Computed values

tetragonal PdAuAgIn (space group I-4m2); HSE06; bulk modulus: 121 GPa
orthorhombic BaPbZr₂O₆ (space group Imm2); r²SCAN; volume: 14.8 Å³/atom